Computed values

Formula  Symmetry  Method  Shear modulus [GPa]  Young's modulus [GPa]
orthorhombic LaNi2PtB  #74  r2SCAN  53  142
TaTe2  P63/mmc  LDA  22  57